| Compound | Symmetry | Case | Theory | Remark | net magnetic moment μ [μB per atom] |
|---|---|---|---|---|---|
| rhombohedral SbTiO3 | R3m, no. 160 | - | AM05 | - | 0.20 |
| cubic FeRu | Fd-3m, no. 227 | - | GGA-PBEsol | not the ground state | 0.77 |
| CrNbS4 | Cmmm | - | DFT-LDA | - | 0.33 |
| rhombohedral IrCo | R-3m, no. 166 | uniaxially strained by -1.2% along [0001] | optB88-vdW | - | 0.00 |
| L11 NiCu | - | - | r²SCAN | doubtful | 0.13 |
| trigonal MnVCS | P3m1, no. 156 | (0001) biaxial strain, ε = -1.2% | GGA-PBEsol | - | 0.34 |
| cubic ScNiBi | F-43m, no. 216 | fixed ScNiSb cell | HSE | - | 0.00 |
| tetragonal Pb2FeNbO6 | P4/mmm, no. 123 | fixed Ba2FeNbO6 cell | GGA-PBEsol | - | 0.42 |